Simulation summary

r2SCAN+rVV10 predicts that BaSn2S3 (barium tin sulfide) (space group P21/m) has an electrons per atom (filled shells, Ba 5p) of 6.0, a band centre from the valence band top (filled shells, Ba 5p) of -12.72 eV, an electrons per atom (filled shells, Sn 5s) of 1.7, a band centre from the valence band top (filled shells, Sn 5s) of -5.62 eV, an electrons per atom (filled shells, Sn 5p) of 1.9 and an electrons per atom (filled shells, S 3p) of 4.9.

r2SCAN+rVV10 predicts that C26H32N8O6S2 (space group P-1) has an electrons per atom (filled shells, C 2p) of 2.7, a band centre from the valence band top (filled shells, C 2p) of -5.47 eV, an electrons per atom (filled shells, H 1s) of 0.6, a band centre from the valence band top (filled shells, H 1s) of -6.24 eV, an electrons per atom (filled shells, O 2p) of 4.7 and a band centre from the valence band top (filled shells, O 2p) of -4.22 eV.

r2SCAN gives tulameenite (FePt2Cu) an electrons per atom (filled shells, Fe 3d) of 6.5, a band centre from the Fermi level (filled shells, Fe 3d) of -3.50 eV, an electrons per atom (filled shells, Pt 5d) of 9.1, a band centre from the Fermi level (filled shells, Pt 5d) of -3.48 eV, an electrons per atom (filled shells, Cu 3d) of 9.7 and a band centre from the Fermi level (filled shells, Cu 3d) of -2.38 eV.

r2SCAN+rVV10 gives RbAgZrTe3 (rubidium silver zirconium telluride) (space group P21/m) an electrons per atom (filled shells, Te 5s) of 1.8, a band centre from the valence band top (filled shells, Te 5s) of -11.09 eV, an electrons per atom (filled shells, Te 5p) of 4.7 and a band centre from the valence band top (filled shells, Te 5p) of -2.54 eV.

r2SCAN gives Ca2MgCu3Ga4 (space group P-4m2) an electrons per atom (filled shells, Cu 3d) of 9.7, a band centre from the Fermi level (filled shells, Cu 3d) of -3.28 eV, an electrons per atom (filled shells, Ga 4s) of 1.4, a band centre from the Fermi level (filled shells, Ga 4s) of -6.27 eV, an electrons per atom (filled shells, Ga 4p) of 2.8 and a band centre from the Fermi level (filled shells, Ga 4p) of -2.40 eV.

r2SCAN+rVV10 gives C10H13NO6 (space group P1) an electrons per atom (filled shells, C 2p) of 2.6, a band centre from the valence band top (filled shells, C 2p) of -4.65 eV, an electrons per atom (filled shells, H 1s) of 0.6, a band centre from the valence band top (filled shells, H 1s) of -5.98 eV, an electrons per atom (filled shells, O 2p) of 4.7 and a band centre from the valence band top (filled shells, O 2p) of -3.46 eV.

r2SCAN gives TaNbGaB (tantalum niobium gallium boride) (space group P-3m1) an electrons per atom (filled shells, Ta 5d) of 3.9, a band centre from the Fermi level (filled shells, Ta 5d) of -2.81 eV, an electrons per atom (filled shells, Nb 4d) of 4.1, a band centre from the Fermi level (filled shells, Nb 4d) of -2.54 eV, an electrons per atom (filled shells, Ga 4s) of 1.2 and a band centre from the Fermi level (filled shells, Ga 4s) of -6.16 eV.

r2SCAN+rVV10 predicts that C4H8AgBF4S2 (space group P-1) has an electrons per atom (filled shells, Ag 4d) of 9.8, a band centre from the valence band top (filled shells, Ag 4d) of -3.00 eV, an electrons per atom (filled shells, B 2p) of 0.8, a band centre from the valence band top (filled shells, B 2p) of -7.16 eV, an electrons per atom (filled shells, C 2p) of 3.1 and a band centre from the valence band top (filled shells, C 2p) of -5.66 eV.

r2SCAN gives ZrNiAl-type GdPdAl an electrons per atom (filled shells, Al 3p) of 2.2 and a band centre from the Fermi level (filled shells, Al 3p) of -2.54 eV.

r2SCAN predicts that Be2SnSiP4 (space group I-4) has an electrons per atom (filled shells, Sn 5s) of 1.2, a band centre from the valence band top (filled shells, Sn 5s) of -7.97 eV, an electrons per atom (filled shells, Sn 5p) of 2.2, an electrons per atom (filled shells, Si 3p) of 2.4, an electrons per atom (filled shells, P 3p) of 3.7 and a band centre from the valence band top (filled shells, P 3p) of -3.18 eV.

r2SCAN predicts that Na4Tl3CoO8 (sodium thallium cobalt oxide) (space group R-3m) has an electrons per atom (filled shells, Tl 6s) of 0.8, a band centre from the valence band top (filled shells, Tl 6s) of -5.70 eV, an electrons per atom (filled shells, Tl 6p) of 0.8, a band centre from the valence band top (filled shells, Tl 6p) of -3.39 eV, an electrons per atom (filled shells, Co 3d) of 7.2 and a band centre from the valence band top (filled shells, Co 3d) of -1.14 eV.

r2SCAN+U gives PbMoP2O8 (space group C2/c) an electrons per atom (filled shells, P 3p) of 1.0, a band centre from the valence band top (filled shells, P 3p) of -6.31 eV, an electrons per atom (filled shells, O 2p) of 4.9 and a band centre from the valence band top (filled shells, O 2p) of -4.20 eV.

r2SCAN+rVV10 predicts that AlAtBr6 (space group P21) has an electrons per atom (filled shells, Al 3p) of 1.6, an electrons per atom (filled shells, At 6p) of 4.1, a band centre from the valence band top (filled shells, At 6p) of -3.42 eV, an electrons per atom (filled shells, Br 4p) of 5.3 and a band centre from the valence band top (filled shells, Br 4p) of -1.93 eV.

r2SCAN+rVV10 predicts that Y3AgS (space group Pnma) has an electrons per atom (filled shells, Y 4d) of 2.1, a band centre from the Fermi level (filled shells, Y 4d) of -1.96 eV, an electrons per atom (filled shells, Ag 4d) of 9.7, a band centre from the Fermi level (filled shells, Ag 4d) of -5.23 eV, an electrons per atom (filled shells, S 3p) of 4.6 and a band centre from the Fermi level (filled shells, S 3p) of -5.18 eV.

r2SCAN gives Ta2RuB2 (tantalum ruthenium boride) (space group P4/mbm) an electrons per atom (filled shells, Ta 5d) of 3.8, a band centre from the Fermi level (filled shells, Ta 5d) of -3.83 eV, an electrons per atom (filled shells, Ru 4d) of 7.1, a band centre from the Fermi level (filled shells, Ru 4d) of -3.59 eV, an electrons per atom (filled shells, B 2p) of 2.6 and a band centre from the Fermi level (filled shells, B 2p) of -4.51 eV.

r2SCAN+rVV10 predicts that Bi2ZrS5 (space group Cmcm) has an electrons per atom (filled shells, Bi 6s) of 1.9, a band centre from the valence band top (filled shells, Bi 6s) of -10.10 eV, an electrons per atom (filled shells, Bi 6p) of 2.1, an electrons per atom (filled shells, Zr 4d) of 2.6, an electrons per atom (filled shells, S 3p) of 4.7 and a band centre from the valence band top (filled shells, S 3p) of -2.46 eV.